Calculated properties

Compound	Space group	System	Theory	Total magnetic moment per cell [μ_B]	Largest atomic spin magnetic moment [μ_B]
lithium metatantalate (LiTaO₃)	No. 63	oxygen-site nitrogen (next to 2 Li and 1 Ta), 1/18 substitution	PBEsol	1	0.486